TiCu₂Co₂ (space group I4/mmm) by LDA+SOC -> density of states within about 0.2 eV of the Fermi energy 1.178 states/eV per atom, maximum spin magnetic moment on a single atom 1.452 μB, largest absolute orbital contribution to an atom's magnetic moment 0.095 μB
HfNbSi (space group Ima2), fixed HfWSi cell by OFR2 -> density of states within about 0.2 eV of the Fermi energy 0.547 states/eV per atom
Sc₄PSe₃ (space group Pm-3m), (111)-plane biaxial strain: -1% by PET-OMAD-S (machine-learned potential) (remark: without LO-TO splitting) -> top zone-centre optical mode 299 cm^-1
Sr₄Sn₄As₃P (space group Cm) by DFT-r2SCAN -> enthalpy of formation -0.69 eV per atom
CuHg₂AlSeS₃ (space group Cm) by PET-OMAD-S (machine-learned potential) -> average volume per atom 22.2 A^3/atom
hexagonal divanadium nitride by SCAN+rVV10 -> enthalpy of formation -1.15 eV per atom [measured: formation enthalpy -264.5 kJ/mol (298 K)]
La₂W₄PbSiGe₂C₂ (space group I4mm) by DFT-PBEsol -> density of states within about 0.4 eV of the Fermi energy 0.487 states/eV per atom, GH 94.49 GPa, Young's modulus (Voigt–Reuss–Hill average) 238.6 GPa, elastic constant C11 325.4 GPa, elastic constant C12 138.2 GPa, elastic constant C13 93.04 GPa
Ir₄In₄AlB (space group C2/m) by DFT-PBEsol -> average volume per atom 16.6 A^3/atom
Al₃Ni₂ (space group Immm), (100)-plane biaxial strain: -2% by DFT-r2SCAN -> longest Al–neighbour distance in the first coordination sphere 2.992 Å, out-of-plane strain ε⊥ for the (100) orientation 2.033 %
LuPdSi (space group P6₃/mmc) by DFT-PBEsol -> average volume per atom 17.7 A^3/atom
Mg₅SSe₄ (space group Immm) by DFT-r2SCAN -> lowest zone-center optical phonon frequency (negative if imaginary) 95.36 cm^-1, relative permittivity εr (electronic contribution, averaged over directions) 5.584, orientationally averaged refractive index in the long-wavelength limit 2.363
TiSTe (space group P-6m2), at 3 GPa by r2SCAN+D3(BJ) -> average volume per atom 21.3 A^3/atom